{"compound": "InGaZnO₄ in the amorphous state", "system": "O atom (neighbours Ga at 2.03 Å (which has 5 O), In at 2.04 Å (4 O), In at 2.22 Å (6 O); 2.34 Å from the defect) at an O vacancy (charge +2; the missing O was bonded to 2 In and 1 Ga; nearest metals In at 2.3 Å, In at 2.5 Å, Ga at 3.0 Å, In at 3.2 Å and Ga at 3.4 Å), convolved with a 1 eV broadening function, energies calibrated on the observed peak of ZnO", "method": "r2SCAN with half a core hole", "remark": "not checked against measurements; a learned potential made the glass", "oxygen K-edge photoabsorption cross section at peak 1 of 4 [Mb]": 0.85, "O K-edge XAS peak cross-section (peak 2 of 4) [Mb]": 1.03, "photoabsorption cross-section σ at the 3rd of 4 O K-edge peaks [Mb]": 0.80, "O K-edge NEXAFS peak height (absolute cross section, 4th of 4 peaks) [Mb]": 0.76}